DFT results

1. arsenopyrite AsFeS: r²SCAN minimum first-shell distance around Fe 2.178 Å, longest Fe bond length in the first coordination shell 2.673 Å